the reaction H2O + Sn(OH)3(OSnF3) → SnF3(OH) + Sn(OH)4 in aqueous solution (1 M undissociated species in pure water, implicit solvent only) was studied in LC-ωPBE-D3(BJ)/SMD//B3LYP-D4 (remark: checked against only a few measurements), where its Gibbs energy of reaction at 25 °C equals -7.4 kJ/mol.
Within binary-encounter-Bethe (BEB) theory on G0W0 levels//ωB97X-D3(BJ), gaseous GeH2(NHMe2) (name: (dimethylamine)dihydridogermanium) (remark: not checked against measurements) is found to have a total electron-impact ionization cross section at 50 eV of 13.7 Å², a total electron-impact ionization cross section at 70 eV of 13.9 Å², a total electron-impact ionization cross section at 100 eV of 13.1 Å², a total electron-impact ionization cross section at 200 eV of 9.94 Å², a total electron-impact ionization cross section at 500 eV of 5.65 Å² and a total electron-impact ionization cross section at 1000 eV of 3.38 Å².
Within r²SCAN + T-matrix and Boltzmann transport, Gd on Ga's site in beta-Ga2O3 [C2/m] (octahedral Ga site, neutral, 1e20 defects/cm³, averaged over directions) (remark: this method missed its lab check; probably a little high, from the phonon mesh) is found to have a reduction of the lattice thermal conductivity at 300 K of 28 % and an added thermal resistivity at 300 K of 21 m K/kW.
the reaction 2 WOF4(g) + 3/2 SiH4(g) → W(s) + WO2F2(g) + 3/2 SiF4(g) + 3 H2(g) was studied in ωB97M(2) with measured sublimation enthalpies (remark: the same calculation in ωB97M-V missed its lab check), where its reaction enthalpy at 298 K equals -5.00 eV.
Vacancy-mediated migration of Bi in purple gold [#225] (occupying the Al lattice site, associated with a missing Al atom) was studied in r²SCAN (remark: not checked against measurements), where its solute-vacancy binding energy (positive if they attract) equals 0.63 eV.
Within r²SCAN, MgZnO2(Pmc21):Si_Mg 6.25%, 1.3×10²¹ cm⁻³ (ordered alloy, periodically repeated neutral dopants, lattice constants fixed at the undoped r2SCAN values, no SOC) (remark: not checked against measurements) is found to have a band velocity relative to the undoped band's (corrected for the array's band folding, at the Fermi surface) of 0.98, a spectral weight kept by the unfolded band (at the Fermi surface) of 91 %, a share of the band on Si (at the Fermi surface) of 1.4 % and a share of the band on the replaced atom before doping (at the Fermi surface) of 0.5 %.
Within RPBE//rev-vdW-DF2, the reaction MoO2F2* → MoOF2* + O* on Mo(110) precovered with 10.7 F per nm² (1.12 nm² cell) (remark: the layer rearranges into a higher form than its reference, and a lower one may exist; the layer has a lower arrangement that the search missed; only an estimate, as no saddle converged) is found to have an activation barrier from the adsorbed reactant of 0.12 eV.
Within optB88-vdW//rev-vdW-DF2, the reaction Rh(acac)(cod)(g) → Rh(s) + Hacac(g) + 4 C2H2(g) + 3/2 H2(g) (Hacac: acetylacetone (enol), acac: acetylacetonate, cod: 1,5-cyclooctadiene) (remark: this method missed its lab check, putting depositions too far uphill) is found to have an electronic reaction energy of 9.61 eV, a reaction free energy with each gas at 1 bar (200 °C) of 4.45 eV, a reaction free energy with each gas at 1 bar (300 °C) of 3.54 eV and a reaction free energy with each gas at 1 bar (400 °C) of 2.62 eV.
The reaction S-H* + AlMe3 → S-AlMe2* + CH4 (first ligand exchange) on zb-ZnS(110) at one H2S per top-layer Zn, with 1/3 of the H2S dissociated into SH and H (periodic surface cell, 1.22 nm²) was studied in rev-vdW-DF2//r²SCAN+rVV10 (remark: not checked against measurements; the reference surface relaxed to a lower form), where its adsorption energy before reaction (negative if bound) equals -0.86 eV, its reaction energy (from the separated reactants to the separated products) equals -2.33 eV, its reaction energy (from the separated reactants to the adsorbed products, before desorption) equals -2.50 eV and its desorption energy of the gaseous product equals 0.16 eV.
Randomly placed Ga atoms on Si sites in NiSi [Pnma] (3.1 per 100 lattice sites, or 6% of the Si sites) was studied in GGA-PBEsol, where its shortest distance from Ga to the nearest Ga equals 2.71 Å, its shortest distance from Ga to the nearest Si equals 2.65 Å, its shortest distance from Ga to the nearest Ni equals 2.32 Å, its shortest distance from Si to the nearest Si equals 2.60 Å, its shortest distance from Si to the nearest Ni equals 2.23 Å and its shortest distance from Ni to the nearest Ni equals 2.57 Å.
Within r²SCAN, a Ga atom (bonded to 5 O; to 4 O without the defect; 2.77 Å from the defect) at interstitial H (charge -1; as a hydroxyl; nearest metals Ga at 2.4 Å, Ga at 2.7 Å, In at 2.7 Å, Ga at 2.8 Å and In at 3.2 Å) in amorphous In-Ga mixed oxide with a molar In-to-Ga ratio of 1:5 (remark: not checked against measurements; a learned potential made the glass; it may ionize in a larger cell; metals trap two of the electrons, and in HSE06 such forms are almost never as stable as charge +1; without the cell's charged background, about 0.2 eV higher per unit of positive charge; with the core hole its sign may differ) is found to have an initial-state Ga 1s binding-energy shift (relative to its element's mean in the defect-free film) of 0.08 eV and an initial-state Ga 1s binding-energy shift (relative to the same atom without the defect) of -0.14 eV.
Within r²SCAN, Pt on a lattice site in cubic diamond (carbon) (spin magnetic moments of 0 and 1 μB in charge states +2 and +1, respectively) (remark: such values missed their lab check) is found to have an emission width at 0 K (hole capture at charge +1) of 0.21 eV.
Within DD-PBE0 on HSE06 geometries, Ni on Y's site in cubic Y2O3 [Ia-3] (charge 0, spin 1/2, on the Y site with 6 O at a mean 2.28 Å, about Ci symmetry, nucleus: Y with 6 O at 2.24 to 2.34 Å, 3.4 Å from the atom with the most spin, mean of 2 alike) is found to have a net spin on the atom (in its Voronoi cell) of 0.002 electrons.
Within ωB97X-D3(BJ), the gas-phase ligand-exchange TS for SiH2I2 + SiCl(CH3)3 → SiHClI2 + SiH(CH3)3 (reaction path with 2S+1 = 1) is found to have a magnitude of the imaginary frequency of 205 cm-1, a Si-Si distance (additional bond between the two reactants) of 2.96 Å, a Si-Si Mayer bond order (additional bond between the two reactants) of 0.17 and a total Hirshfeld charge on the first reactant's atoms of -0.11 e.
The complex formed by a substitutional Ge impurity at the Al site and a missing Al atom in w-aluminum nitride (charge -1, spin 1/2, about Cs symmetry, nucleus: N with 3 Al at 1.87 Å, with the most spin) was studied in DD-PBE0 on HSE06 geometries, where its isotropic ¹⁴N hyperfine coupling a equals 27.7 MHz, its axial ¹⁴N hyperfine coupling b (A∥ = a + 2b) equals 36.3 MHz, its quadrupole coupling eQVzz/h of ¹⁴N equals 5.22 MHz and its net spin on the atom (in its Voronoi cell) equals 0.788 electrons.
Within dielectric-dependent range-separated hybrid r²SCAN, Pb on Mo's site in free-standing monolayer 2H-MoS2 (remark: such values missed their lab check) is found to have a transition level above valence band (-1/-2) of 2.41 eV, a transition level below conduction band (-1/-2) of 0.34 eV and a transition level relative to the vacuum level (-1/-2) of -4.25 eV.
Within r²SCAN, an O atom (bonded to 3 In and 1 Zn; 2.78 Å from the defect) at an O vacancy (charge 0; the missing O was bonded to 1 In and 2 Ga; nearest metals In at 1.4 Å, Ga at 1.8 Å, Ga at 2.3 Å, In at 3.5 Å and In at 3.5 Å) in amorphous oxide with a metal composition of In:Ga:Zn = 3:1:1 (remark: such values missed their lab check; a learned potential made the glass; it may ionize in a larger cell) is found to have a quadrupole coupling C_Q of ¹⁷O of 3.45 MHz and a field-gradient asymmetry η of 0.42.
Fluorine trapped by the vanadium vacancy in vanadium mononitride [#187] (2 V and 4 N around the fluorine atom) was studied in r²SCAN+rVV10 on rescaled r²SCAN geometries (remark: not checked against measurements), where its binding energy of interstitial F to the vacancy (positive if they attract, without zero-point energy) equals 2.41 eV and its binding energy of interstitial F to the vacancy (positive if they attract, with zero-point energy from r2SCAN) equals 2.43 eV.
Cl diffusion along the coincidence interface of Cu(001) with TiN(001) (surface cell ratio 13:9, misorientation 33.7°, ε1 = 1.5% and ε2 = 1.5% in TiN) was studied in GGA-PBEsol (remark: the same calculation in r2SCAN missed its lab check; an idealized interface; may depend on the cell's width), where its migration barrier of the Cl interstitial or interstitialcy (along [110]) equals 1.18 eV and its migration barrier of the Cl interstitial or interstitialcy (along [-110]) equals 1.18 eV.
The etch step CCl4(g) → CCl3 (near the surface, with no covalent bond to it) + Cl (on 1 Ga) (CCl4 breaking its C-Cl bond) on bare GaP(110) (1.25 nm² cell) was studied in r²SCAN+rVV10 (remark: not checked against measurements), where its adsorption energy before reaction (negative if bound) equals -0.47 eV and its reaction energy (from the separated reactants to the product) equals -0.30 eV.
Within GGA-PBEsol, the band of the antisymmetric C-F stretch of CF bonded to C and two F (the higher in wavenumber of 2 such; one mode per cell) at the reacting site after the step OH* + CF3COOH → O2CCF3* + H2O on hydroxylated monoclinic HfO2(-111), with 2.3 terminal OH and 2.3 bridging OH per nm² (1.3 nm² cell) (remark: not checked against measurements; the product may have lower forms) is found to have an infrared intensity (per cell, field normal to the surface) of 120 km/mol.
the bimolecular gas-phase exchange WH3Br2 + SiH4 → WH4Br + SiH3Br was studied in r²SCAN-D4//ωB97X-D3(BJ) (remark: not checked against measurements; strong spin-orbit coupling is left out), where its reaction enthalpy at 298 K equals 77.6 kJ/mol.
chlorine substituting for oxygen in amorphous InGaZnO4 with a low density of 5.24 g/cm³ was studied in r²SCAN (remark: a learned potential made the glass; not checked against measurements), where its standard deviation over sites of the Fermi level, counted upwards from the conduction band minimum, at which the ion takes two electrons and parts into a neutral O vacancy and a distant ion (charge +1) equals 0.17 eV.
A substitutional Cu impurity at the Si site in silicon carbodiimide nitride [#41] was studied in HSE (remark: this method missed its lab check on levels), where its zero phonon line (electron capture at charge -1) equals 3.71 eV, its relaxation energy (electron capture at charge -1) equals 0.74 eV, its mean phonon energy (electron capture at charge -1) equals 113 meV, its classical barrier to nonradiative capture (electron capture at charge -1) equals 2.96 eV, its emission peak if radiative (electron capture at charge -1) equals 2.97 eV and its emission width at 300 K (electron capture at charge -1) equals 0.69 eV.